Q: What does rVV10 give for Ti3Ru (P4/mmm, no. 123) (remark: doubtful: it includes the strain energy of another functional's geometry)?
A: The ΔHf is -0.35 eV atom⁻¹.

Q: What does HISS give for In4Ga3N7 (R3m, no. 160)?
A: The theoretical maximum gap around the Fermi energy is 1.684 eV and the theoretical gap between the highest occupied and lowest unoccupied levels is 1.684 eV.

Task: estimate the r2SCAN+rVV10 result for the (1 1 0) face of Ti3FeIr2 (P4/mmm, no. 123) (4.1-Å-thick slab).
Answer: WF 4.30 eV

Task: estimate the AM05 result for W2Co (I4/mcm, no. 140).
Answer: density of states N(E) averaged over approximately EF ± 0.2 eV 0.849 states/eV per atom

Q: What does r²SCAN give for a neutral Te vacancy defect (site 2 of 6) in a sheet of InGa2Te3 (36-atom simulation cell) (remark: doubtful)?
A: The electron affinity (EA) is 3.84 eV.

Task: estimate the PBEsol result for CdZn2S2Te (Imm2, no. 44).
Answer: bulk modulus B0 61 GPa

Task: estimate the mTASK result for the neutral Cl self-interstitial in MnNiCl6 (P-31m, no. 162) (24-atom simulation cell).
Answer: total spin moment ms of the cell 16 μ_B and max. atomic spin moment ms 4.022 μ_B

Q: What does optPBE-vdW give for the (1 0 0) face of ordered GaP0.75Sb0.25 (I-42m, no. 121) (11.2-Å-thick slab)?
A: The electron affinity (EA) is 4.64 eV.

Task: estimate the PBEsol result for Cl substituting for S (next to 3 Cd) in PbCd3S4 (Cm) (1 in 16).
Answer: theoretical maximum gap around the Fermi energy 1.149 eV and theoretical gap between the highest occupied and lowest unoccupied levels 0.000 eV

Task: estimate the r2SCAN+SOC result for the (0 1 0) face of Y6Sb5Se (C2/m, no. 12) (19.2-Å-thick slab).
Answer: theoretical E_gap 0.00 eV

Q: What does PBEsol give for a neutral Ge antisite on the Sb site in Sr5Ge2Sb (Fmmm, no. 69) (32-atom supercell, elemental reference states)?
A: The formation energy is 1.26 eV.

Task: estimate the optB86b-vdW result for a (001)-cut slab of HfZr2Rh3 (ca. 15 Å thick, in the ordered crystal's own setting).
Answer: density of states N(E) averaged over approximately EF ± 0.2 eV 0.563 states/eV per atom

Q: What does PBEsol give for the (1 1 0) face of Co2Pt (I4/mmm, no. 139) (3.7-Å-thick slab)?
A: The avg. NN distance rNN is 2.353 Å, the film thickness measured between the outermost atomic centers is 1.934 Å and the shortest nearest-neighbor distance is 2.269 Å.

Task: estimate the PBEsol result for ScPdCuSn (F-43m, no. 216).
Answer: V/N 16.5 A^3/atom

Task: estimate the EAM (force field) result for Fe4Co3 (I4/mmm, no. 139).
Answer: polycrystalline shear modulus in the Voigt-Reuss-Hill approximation 70.27 GPa, Hill-averaged Young's modulus 187.1 GPa, elastic stiffness constant C11 221.9 GPa, elastic stiffness constant C12 166.2 GPa, elastic stiffness constant C13 166.3 GPa and elastic stiffness constant C33 223.3 GPa

Task: estimate the HSE06 result for a neutral Sr antisite on the La site in SrLaPt2P2 (P-3m1, no. 164) (24-atom simulation cell).
Answer: density of states N(E) averaged over approximately EF ± 0.4 eV 0.249 states/eV per atom

Task: estimate the r²SCAN result for Mg substituting for Al in B20 PtAl (P213) (1 in 16).
Answer: a 4.888 Å, mean distance between the dopant and its 7 nearest neighbours 2.674 Å and relative change in volume per atom 0.621 %

Q: What does r2SCAN+D3(BJ)-ATM give for a neutral W vacancy (site 2 of 3) in W3Mo (C2/m) (32-atom cell)?
A: The density of states N(E) averaged over approximately EF ± 0.4 eV is 0.480 states/eV per atom.

Q: What does rev-vdW-DF2 give for a neutral F vacancy defect in ZrP2O6F2 (P-3, no. 147) (33-atom supercell, elemental reference states)?
A: The formation energy is 5.19 eV.

Task: estimate the PBEsol result for ordered Hf0.75Ti0.25TaCr (P2/m, no. 10).
Answer: density of states N(E) averaged over approximately EF ± 0.4 eV 0.979 states/eV per atom, polycrystalline shear modulus in the Voigt-Reuss-Hill approximation 61.39 GPa, Hill-averaged Young's modulus 165.4 GPa, highest phonon frequency at q = 0 for the cell used in the calculation 342.9 cm^-1, ΔE_mix vs. Imma TiTaCr and Imma HfTaCr 5.637 meV atom⁻¹ and isotropic Poisson ratio (VRH) 0.347

Q: What does r²SCAN give for the (1 0 0) face of CoPt2Ni (I4/mmm, no. 139) (7.5-Å-thick slab)?
A: The density of states N(E) averaged over approximately EF ± 0.2 eV is 0.934 states/eV per atom, the spin polarisation near the Fermi level is -58.15 % and the max. atomic spin moment ms is 2.297 μ_B.

Q: What does r2SCAN+D3(BJ) give for a Ga-on-Sn substitution in SnPtS2Te2 (P3m1, no. 156) (with 25% gallium)?
A: The density of states N(E) averaged over approximately EF ± 0.4 eV is 0.197 states/eV per atom.

Q: What does PBEsol give for the (101) surface of Y3Ge2 (P4/mbm) (3.7 Å film)?
A: The WF is 3.12 eV.

Task: estimate the r2SCAN+rVV10 result for the (0 0 1) face of Pd2In (Pnma, no. 62) (16.5-Å-thick slab) (remark: doubtful: it includes the strain energy of another functional's geometry).
Answer: surface energy 1.62 J m⁻²

Task: estimate the r²SCAN result for the (0 1 0) face of Li2O (lithia) (Pnma, no. 62) (7.7-Å-thick slab).
Answer: surface energy 0.94 J m⁻²

Task: estimate the r²SCAN result for TaNbW4 (P-1).
Answer: ρ_calc 16.93 g/cm3, avg. NN distance rNN 2.734 Å, a 5.547 Å, b-axis length 5.547 Å, c lattice constant 7.008 Å and mean Ta–neighbor distance (8 nearest neighbors) 2.795 Å

Q: What does r²SCAN give for Sc4SbTe3 (I4/mmm, no. 139)?
A: The density of states N(E) averaged over approximately EF ± 0.4 eV is 0.620 states/eV per atom.

Task: estimate the OFR2 result for Sr5Bi2O2 (P4/mmm).
Answer: theoretical maximum gap around the Fermi energy 0.836 eV and theoretical gap between the highest occupied and lowest unoccupied levels 0.836 eV

Task: estimate the r²SCAN result for a Sn-on-Ga substitution (9-fold site) in Hf3Co2Ga4 (P-6, no. 174) (with 12.5% tin).
Answer: a 6.635 Å, c lattice constant 3.811 Å, mean distance between the dopant and its 9 nearest neighbours 2.847 Å and relative change in volume per atom 3.178 %

Task: estimate the PBEsol result for the (0 1 0) face of HgIn2PbCl4 (C2/m, no. 12) (8.7-Å-thick slab).
Answer: valence band maximum below the vacuum level 5.16 eV

Q: What does PBEsol give for Ti5Mn3In (Imm2, no. 44) (remark: doubtful: the cell and its end members may not have kept one structure)?
A: The ΔE_mix vs. I4/mmm Ti8In and I4/mmm Mn8In is -179.4 meV atom⁻¹.

Q: What does r²SCAN give for La2IrRh3Ga4 (P-4m2, no. 115)?
A: The density of states N(E) averaged over approximately EF ± 0.4 eV is 0.476 states/eV per atom.